Simulation summary

At the GGA-PBEsol level, CoFe2Se4 in C2/m, no. 12 shows a magnetization M of 0.36 μB/atom.